Computed values

formula; space group; case; functional; computed smallest direct gap [eV]; experiment
Ba2HfZrO6; P4/mmm; on the lattice of Pb2HfZrO6; AM05; 3.498; -
ordered Sn0.5Ge0.5C7; #115; pressure: 16 GPa; PBE0@PBE; 3.516; -
wurtzite aluminum nitride; -; +0.75% [0001]/[1-100] shear strain; DFT-HSE06; 5.701; unstrained AlN (adamantine, P63mc): band gap 6.2 eV (300 K)
InAlSe3; #194; keeping the InAlS3 lattice; HSE06+D3(BJ); 1.680; -
ordered Ga0.5Al0.5N; #156; -; r2SCAN+rVV10; 3.032; -
ilmenite-type magnesium metasilicate; -; (0001)-plane biaxial strain: -2%; DFT-HSE06; 8.088; unstrained MgSiO3 (enstatite, Pbca): band gap 8.8 eV (300 K, normal-incidence specular reflectance)
tungsten(VI) oxide (WO3); #221; (001)-plane biaxial strain: +1%; DFT-r2SCAN; 1.967; unstrained WO3 (P21/c): smallest direct gap 3.5 eV (direct optical gap, photoelectrochemical)
C40 tungsten disilicide; -; (11-20)-plane biaxial strain: +2%; DFT-HSE06; 1.040; -
CaBi2O4; #74; -; DFT-PBE; 1.858; -
SnC; P63mc; -1.5% uniaxial strain along [1-100]; GLLB-SC; 1.315; -
tetragonal zirconium oxysulfide; -; (001)-plane biaxial strain: -1%; DFT-HSE06; 1.552; -
Na2ZnBr4; #62; (001)-plane biaxial strain: -1.5%; DFT-r2SCAN; 4.470; -
GaB3N2P2; Pmm2; on the lattice of GaB3N2As2; LDA+SOC; 1.202; -
Cd2SSe; P3m1; on the lattice of Hg2SSe; LDA (VWN); 0.326; -
GaAlInB5N8; #6; -2.25% (001) biaxial strain, out-of-plane dimension fixed; revPBE; 2.639; -
Si3Ge2Sn; Imm2; -1.2% biaxial strain in the (001) plane; LAK; 0.622; -
NbNO5; P4/nmm; -; HSE06@PBE; 4.546; -
sodium orthoantimonate (Na3SbO4); #217; -; HSE06@PBE; 4.092; -
lithium metasilicate (Li2SiO3); #36; (001)-plane biaxial strain: -2.4%; rSCAN; 6.388; -
InGaS2; P-6m2; -; DFT (LDA); 0.942; -
InGa2AlO6; R3; +0.75% biaxial strain in the (0001) plane; HSE06@PBE; 3.962; -
wurtzite aluminium phosphide; #186; keeping the GaP lattice; PBE+D3; 2.375; unstrained AlP (zincblende, F-43m): smallest direct gap 3.62 eV (300 K, excitonic gap, photoluminescence)
Al3In2N5; R-3m; on the lattice of Sc3In2N5; HSEsol; 1.861; -
TaNbN2; Imm2; -; HSE06@PBE; 1.229; -
KBiTe2; R-3m; +0.8% biaxial strain in the (0001) plane; DFT-r2SCAN; 1.582; -
zinc-blende ZnSe; -; -; GW (G₀W₀@PBE); 2.136; band gap 2.69 eV
YPbPI2; #187; -; rVV10; 0.769; -
Sr2SnTiO6; #87; -; DFT-r2SCAN; 3.579; -
InGa2As3; Imm2; -0.5% biaxial strain in the (010) plane; HSEsol; 0.857; -
GeSi2O6; #21; -; HSEsol; 6.389; -
bulk Janus 3R-MoSSe; -; -; GW (G₀W₀@PBEsol); 2.068; -
CaSnO2; #99; -; rev-vdW-DF2; 1.824; -